DFT results

Cu1 Li1 O2 (#2) by r2SCAN+U → atomic volume 9.2 Å³/atom
LiCaCd3InO6 (C2) by r²SCAN → atomic volume 12.5 Å³/atom